Computed values

Crystal; Space group; System; Theory; Theoretical band gap [eV]
Pt2CuZn; I4/mmm; (100) surface, 9.9 Å film; DFT-HSE06; 0.00